Simulation summary

Q: What does HSE06 give for Ca2Pb2AsP in P4mm?
A: The elastic Debye temperature is 213.9 K.

Task: estimate the MACE-MPA-0 (machine-learned potential) result for O1 Pt1 Sn1 in Pca2₁, orthorhombic.
Answer: elastic Debye temperature 247.7 K

Q: What does PET-MAD-S 1.6 (machine-learned potential) give for As1 B1 Ge2 in I4̄2d, tetragonal?
A: The elastic Debye temperature is 417.9 K.

Task: estimate the PET-OMat-S (machine-learned potential) result for Sr4SeSTe2 in Pmm2.
Answer: elastic Debye temperature 237.0 K

Q: What does Stillinger-Weber (force field) give for Cd2 S1 Se1 Te2 Zn2 in C2, monoclinic (superlattice period 1 + 1)?
A: The elastic Debye temperature is 254.8 K.

Task: estimate the PBEsol result for YPdAsP in P4/nmm.
Answer: elastic Debye temperature 317.7 K

Q: What does PET-OMat-S (machine-learned potential) give for CaLaCuSe3 in P21/m?
A: The elastic Debye temperature is 214.8 K.

Task: estimate the HSE06 result for Co1 Ir2 Si2 in P3̄m1, trigonal.
Answer: elastic Debye temperature 435.1 K

Q: What does PET-OMat-S (machine-learned potential) give for Al1 Co4 Nb1 in F4̄3m, cubic (superlattice period 1 + 1)?
A: The elastic Debye temperature is 431.1 K.

Q: What does PBEsol give for B1 C1 W1 in P2/m, monoclinic (superlattice period 1 + 1)?
A: The elastic Debye temperature is 710.4 K.

Task: estimate the optB88-vdW result for B2 MoW in Pm3̄m, cubic (superlattice period 1 + 1).
Answer: elastic Debye temperature 398.4 K

Q: What does MACE-MPA-0 (machine-learned potential) give for Ni2 Pd2 Ti1 Zr1 in Cmmm, orthorhombic (superlattice period 1 + 1)?
A: The elastic Debye temperature is 324.4 K.

Q: What does SevenNet-l3i5 (machine-learned potential) give for La2 O2 S1 Te1 in Aem2, orthorhombic (superlattice period 2 + 2)?
A: The elastic Debye temperature is 260.4 K.

Task: estimate the PBEsol result for Al1 Ga1 N2 in R3m, rhombohedral (superlattice period 2 + 2).
Answer: elastic Debye temperature 725.9 K

Q: What does PET-OMat-S (machine-learned potential) give for Ni1 Rh2 W1 in Amm2, orthorhombic?
A: The elastic Debye temperature is 417.8 K.

Q: What does MACE-MPA-0 (machine-learned potential) give for Rh1 S1 Si1 in P2₁/c, monoclinic?
A: The elastic Debye temperature is 371.1 K.